With r²SCAN+rVV10, we obtain for CuRb2Br2Cl2 [Cmce] an energy offset ΔE to the next same-spin valence band of 0.21 eV. Calculations on Nb3PTe3 [P63/m] with DFT-HSE06 yield a theoretical Eg^SOC of 0.00 eV. With DFT-r2SCAN, we obtain for ZnAuCa3 [C2/m] a reflectance (λ = 450 nm) of 60 %, a reflectance (λ = 550 nm) of 70 %, a reflectance (λ = 633 nm) of 72 % and a reflectance (λ = 650 nm) of 73 %. With DFT-r2SCAN, we obtain for IrCrCe2P2O2 [P-4m2] a ΔEf of -2.2 eV/atom. Calculations on BaSn5Te6 [C2/m] with r²SCAN+rVV10 yield a Pugh's ratio B/G of 2.07, a speed of sound (longitudinal) of 3.32 km s⁻¹, a shear-wave speed cs of 1.80 km s⁻¹, a mean sound speed of 2.01 km s⁻¹, a ΘD of 185 K and a minimum lattice thermal conductivity of 0.37 W/mK. Calculations on PuCdLi2Cl8 [P2/m] with r²SCAN+U yield a mean atomic volume of 25 Å³ per atom. Calculations on CuCaBaO3 [C2/m] with DFT-r2SCAN yield an incompressibility of 104 GPa. Calculations on CsMgPuF6 [Imma] with DFT-r2SCAN yield an electron effective mass along the b axis of 25 m_0. With DFT-r2SCAN, we obtain for Y2MgS3 [I4/mmm] a ρ × λ (worst axis) of 341 ×10⁻¹⁶ Ω m². With r²SCAN shifted to the HSE06 gap, we obtain for GaAgFr2F6 [Fm-3m] a n∞ of 1.61, an electronic contribution to the dielectric constant of 2.59, a refractive index n (λ = 589 nm) of 1.62, an Abbe number Vd of 73, an absorption threshold for vertical transitions at α = 1 μm⁻¹ of 6.43 eV and a theoretical excess of the optical onset over the energy gap of 1.64 eV. Calculations on L12 Ga3Sc with DFT-r2SCAN yield an incompressibility of 83 GPa. With r²SCAN+rVV10, we obtain for Tl2AuBr5 [C2/m] a ΔEf of -0.6 eV/atom.